## lone rhodium adatom at an A step on Rh(111) whose edge has tin in every second site
transition-state theory on RPBE with PBEsol's prefactor results
remark: the same calculation in r2SCAN+rVV10 missed its lab check on barriers; the added element's arrangement is assumed; the prefactor is assumed, and may be tenfold off; only a scale, as the barrier is under 3 kT
per-path rate constant for adatom hopping on the terrace at 250 °C: 2.7e+11 s⁻¹
per-path rate constant for adatom hopping on the terrace at 400 °C: 5e+11 s⁻¹

## single Pt adatom at an A step (with a square microfacet) of Au(111)
transition-state theory on PBEsol with r2SCAN+rVV10's prefactor results
remark: the same calculation in r2SCAN+rVV10 missed its lab check on barriers; only a scale, as the barrier is under 3 kT
per-path rate constant for adatom hopping on the terrace at 400 °C: 8.3e+10 s⁻¹

## a single V adatom at a close-packed step of V(110)
transition-state theory on PBEsol results
remark: the same calculation in r2SCAN+rVV10 missed its lab check on barriers; functionals disagree on its spin; only a scale, as the barrier is under 3 kT
per-path rate constant for adatom hopping on the terrace at 250 °C: 2.2e+11 s⁻¹
per-path rate constant for adatom hopping on the terrace at 400 °C: 3.8e+11 s⁻¹